Calculated properties

Task: estimate the harmonic transition-state theory on rev-vdW-DF2 result for the reaction CO* → C* + O* on Si-terminated HfSi(210) (axes b < c < a) (remark: this method missed its lab check on barriers; the surface itself rearranges).
Answer: log10 of the forward rate constant in s⁻¹ at 200 °C -2.4, log10 of the forward rate constant in s⁻¹ at 300 °C 0.3, log10 of the forward rate constant in s⁻¹ at 400 °C 2.1, log10 kb (s⁻¹ per site, unit coverages) at 300 °C -8.4 and log₁₀ of the surface reaction probability per collision from the gas phase at 300 °C -4.0

Task: estimate the r2SCAN meta-GGA result for the Be_Ti defect in Ti2CN [#141] (ordered alloy) (remark: not checked against measurements).
Answer: Be impurity formation energy, referenced to bulk Be and bulk Ti 3.71 eV

Task: estimate the HSE06 on r2SCAN geometries result for an O atom (bonded to 2 In and 2 Ga at 1.97 to 2.38 Å) in amorphous In-Ga oxide (In:Ga = 2:1) (defect-free, quenched sample 8) (remark: such values missed their lab check; a learned potential made the glass).
Answer: ¹⁷O NMR quadrupolar coupling parameter C_Q 3.29 MHz

Q: What does LAK on r2SCAN geometries give for a Ga atom (bonded to 4 O; 3.17 Å from the defect) at interstitial H (charge -1; as a hydroxyl; nearest metals Ga at 2.3 Å, In at 2.7 Å, In at 2.8 Å, In at 3.1 Å and Ga at 3.2 Å) in amorphous In-Ga-Zn oxide (In:Ga:Zn = 2:3:1) (remark: such values missed their lab check; a learned potential made the glass; it may ionize in a larger cell; metals trap two of the electrons, and in HSE06 such forms are almost never as stable as charge +1)?
A: The C_Q (e²qQ/h) of ⁷¹Ga is -24.3 MHz.

Task: estimate the DFT (PBEsol) result for the band of the O-H stretch of OH bonded to Si (one mode per cell) at the reacting site after the step O-HfCl3* + glycol → O-HfCl2(OCH2CH2OH)* + HCl (earlier: HfCl4 binds at O-H and loses Cl as HCl) on (101) surface of α-cristobalite SiO2 with 4.9 Q³ silanols/nm² (in-plane cell area of 1.6 nm²) (remark: such values missed their lab check in r2SCAN+rVV10; another conformer than in r2SCAN+rVV10; the product may have lower forms).
Answer: band position (harmonic approximation) 3627 cm^-1

Task: estimate the RPBE//rev-vdW-DF2 result for W(110) with adsorbed ZnCl2 (remark: the same calculation in rev-vdW-DF2 missed its lab check on binding energies; some starts fell apart, so it may be short-lived).
Answer: adsorption Gibbs free energy ΔG_ads(T, p) at T = 200 °C and p = 10 Pa, harmonic approximation -0.08 eV, adsorption Gibbs free energy ΔG_ads(T, p) at T = 300 °C and p = 10 Pa, harmonic approximation 0.14 eV and adsorption Gibbs free energy ΔG_ads(T, p) at T = 400 °C and p = 10 Pa, harmonic approximation 0.37 eV

Q: What does binary-encounter-Bethe (BEB) theory on G0W0 levels//ωB97X-D3(BJ) give for gaseous CoCl2(py) (name: dichloro(pyridine)cobalt) (remark: not checked against measurements)?
A: The total EI cross section (70 eV) is 22.2 Å², the total EI cross section (100 eV) is 22.0 Å², the total EI cross section (200 eV) is 18.1 Å², the total EI cross section (500 eV) is 11.1 Å² and the total EI cross section (1000 eV) is 6.82 Å².

Task: estimate the r2SCAN ΔSCF result for the I_Te defect in CdTe (cadmium telluride) (charge +1, atom: Cd with 3 Te at 2.79 to 2.80 Å and 1 I at 3.11 Å, 3.1 Å from the defect) (remark: such values missed their lab check, which had only other elements).
Answer: Cd 3d binding energy shift with respect to the pristine bulk 0.52 eV, Cd 3d BE shift due to initial-state effects, relative to the perfect lattice 0.47 eV and final-state contribution to the Cd 3d core-level shift relative to the perfect crystal 0.05 eV

Q: What does RPBE ΔSCF on r2SCAN+rVV10 geometries give for a C atom (bonded to H and 2 C, and to Pt of the surface) of intact adsorbed acetylacetone (enol) on pristine platinum (111) substrate (areal coverage of 0.94 per square nanometer) (remark: not checked against measurements)?
A: The core-level C 1s binding-energy shift (relative to C bonded to H and 2 C in gaseous Hacac, after adding the adsorbate-free surface's work function) is -0.41 eV.

Task: estimate the r2SCAN with HSE06 band edges result for the N_i defect in zircon (ZrSiO4) (remark: a lower state may be missing; a charge may not be stable; an unsure finite-size correction; the carriers may be the host's own; the host's gap may be too narrow).
Answer: transition level (5+/4+) above Ev 0.29 eV and transition level (5+/4+) below Ec 6.16 eV

Task: estimate the r2SCAN+rVV10 result for a Cl atom (in Cl3Ga; bonded to Ga; accepting an H bond from O; one of 6 alike) of reacted Ga2Cl6 (split into 2 × Cl3Ga (on O)) on hydroxylated α-Al2O3 (0001) facet with bridge-bonded OH at a surface concentration of 15.3/nm² (areal coverage of 0.73 per square nanometer) (remark: other products may be lower).
Answer: Cl-Ga bond distance 2.17 Å, H···A distance as acceptor A in O–H···A 2.16 Å and height h above the top non-H atom of the adsorbate-free slab 2.9 Å

Q: What does optB88-vdW//rev-vdW-DF2 give for SiH3 adsorbed on Si-terminated CoSi2(111) precovered with 5.4 CH3 per nm² (1.12 nm² cell) (remark: the same calculation in rev-vdW-DF2 missed its lab check on clean surfaces; the surface itself rearranges)?
A: The formation energy (reference species: SiH4(g), H2(g)) is -0.72 eV and the change in adsorbate binding energy from the clean surface (positive = weakened, negative = strengthened) is 0.09 eV.

Q: What does HSE06 hybrid DFT give for O interstitial near the interface of SiO2 on both c-plane faces of 4H-SiC (model no. 3) (0.3 Å into the 4H-SiC from interface 1, the Si face, (0001), of 4H-SiC against SiO2, bonded to 2 Si at charge 0, bonded to 2 Si at charge -2) (remark: one site in one model; its depth differs with its charge)?
A: The net spin moment, q = -2 is 0.00 μB, the shortest bond distance from the O atom, to a neighbouring Si, charge state -2 is 1.572 Å and the IAO charge on the oxygen atom (q = -2) is -0.92 e.

Task: estimate the r2SCAN-D4/SMD//B3LYP-D4 result for the aqueous oxidation of the Si-H bond of Si(SiH3)3-H (a cluster model of silicon) by H2O2 (6 further explicit waters, etchant at 1 mol/L, one-step oxidation) (remark: this method missed its lab check).
Answer: free energy of the pre-reaction complex with respect to the isolated reactants at 25 °C 30.5 kJ/mol, Gibbs free energy of the transition state (Si–O and H–O formation, Si–H and O–O cleavage) relative to the separated reactants at 25 °C 103.3 kJ/mol and ΔG(separated reactants → product complex) at 25 °C -373.5 kJ/mol

Q: What does r2SCAN ΔSCF on r2SCAN+rVV10 geometries give for a surface Hf atom (bonded to 6 O, and to O of the adsorbate; 1.0 Å below the adsorbate-free surface's top heavy atom) beside intact adsorbed hexafluoroacetylacetone (enol) on hydroxylated monoclinic HfO2(001), with 7.6 bridging OH per nm² (coverage 0.95 per nm²) (remark: its lab check passed, but had no case like this; at best metastable, as a reacted form is lower; less sure for a transition metal in a compound)?
A: The binding energy offset of the hafnium 4f7/2 photoemission peak from the substrate's own peak is -0.02 eV, the initial-state contribution to the Hf 4f7/2 core-level shift relative to the substrate peak is -0.18 eV and the final-state contribution to the Hf 4f7/2 core-level shift relative to the substrate peak is 0.16 eV.

Task: estimate the transition-state theory on r2SCAN+rVV10 result for the reaction La-O + NH3 → La-NH2 + H-O of one molecule with one La-O bond in amorphous-phase La2Si2O7 (attack at La in 7-fold O coordination, breaking a typical 2.68 Å bond to O, which has 1 Si and 3 La nearest neighbors and bond angles of 88°, 102° and 105° with that bond) (remark: not checked against measurements; a learned potential made the glass; other bonds change too; the search is unsure in glasses with a metal; rough, as the saddle's unstable mode wasn't resolved; a higher saddle may lie on the way; no tunnelling or back reaction).
Answer: log₁₀ of the elementary-step rate constant in s⁻¹ once the molecule has reached the bond, at 400 °C 7.3 and log₁₀ of the elementary-step rate constant in s⁻¹ once the molecule has reached the bond, at 900 °C 9.7

Q: What does CCSD(T)//ωB97X-D3(BJ) give for gaseous Hnacnac (name: N,N'-dimethyl-2,4-pentanediimine (enamine))?
A: The vertical ionization potential is 7.11 eV and the AIE is 6.92 eV.

Task: estimate the r2SCAN meta-GGA result for an O atom (bonded to 2 Ga and 1 Zn; 3.65 Å from the defect) at interstitial H (charge -1; as H on metal; nearest metals Ga at 1.5 Å, Zn at 2.1 Å, Ga at 2.7 Å, Zn at 2.9 Å and Ga at 3.1 Å) in a-Ga-Zn-O (cation ratio Ga:Zn = 1:1) (remark: such values missed their lab check; a learned potential made the glass; usually not the lowest form at this charge).
Answer: ¹⁷O NMR quadrupolar coupling parameter C_Q 5.27 MHz and quadrupole asymmetry parameter η 0.13

Task: estimate the r2SCAN+rVV10 result for a 2-atom Co cluster on bare IrO2(110) (lowest flat-lying form) (remark: the thin slab distorts).
Answer: shortest Co-Co distance in the cluster 2.68 Å, shortest distance to a surface O atom 1.86 Å, Σq_Bader over the cluster atoms 1.56 e, sum of the Hirshfeld spin moments of the cluster atoms 5.2 μB and cluster/support interaction energy with the isolated cluster kept at its adsorbed geometry (positive for attraction) 7.13 eV

Task: estimate the PBEsol ΔSCF on r2SCAN+rVV10 geometries result for an O atom (in C5H7O2; bonded to 2 C) of reacted acetylacetone (enol) (split into C5H7O2 (on C) and H (on C)) on bare diamond(100), with symmetric dimers (2×1) (coverage 0.99 per nm²) (remark: other products may be lower).
Answer: EB(O 1s) (adsorbate-free surface E_vac = 0, calibrated to one experimental line) 537.53 eV

Task: estimate the RPBE + harmonic transition-state theory on rescaled rev-vdW-DF2 geometries and vibrations result for B migration toward the interior of CoAl at its Al/Co-terminated (110) facet (B coverage 1.5 atoms/nm², from the most stable surface site to the most stable subsurface site up to 2.15 Å deep) (remark: not checked against measurements).
Answer: log₁₀[k(200 °C)/s⁻¹] -3.0, log₁₀[k(300 °C)/s⁻¹] -0.2 and log₁₀[k(400 °C)/s⁻¹] 1.7

Task: estimate the harmonic transition-state theory on optB88-vdW//rev-vdW-DF2 result for the reaction Al(CH3)* + H* → Al* + CH4* on Al/Cu-terminated η2-CuAl(001) (axes b < c < a) (remark: the same calculation in rev-vdW-DF2 missed its lab check on barriers; a lower minimum lies just before the saddle).
Answer: log10 of the forward rate constant in s⁻¹ at 200 °C, per site at unit coverages -3.2, log10 of the forward rate constant in s⁻¹ at 300 °C, per site at unit coverages -0.4 and log10 of the forward rate constant in s⁻¹ at 400 °C, per site at unit coverages 1.5

Task: estimate the r2SCAN meta-GGA result for the Sc_Zr defect in HfZrO4 (HZO) [#65].
Answer: dNN(Sc–O) at q = 0 2.05 Å and Sc displacement from the ideal lattice site, charge state 0 0.11 Å

Task: estimate the LC-ωPBE-D3(BJ)/SMD//B3LYP-D4 with no outer waters and a literature proton hydration energy result for [WOF2(OH)(H2O)2](aq) + e⁻ ⇌ [WF2(OH)3(H2O)]⁻(aq) (remark: the same calculation in ωB97M-V/SMD missed its lab check; the method's mean absolute error on like measurements is 0.44 V).
Answer: standard half-cell reduction potential versus SHE -1.06 V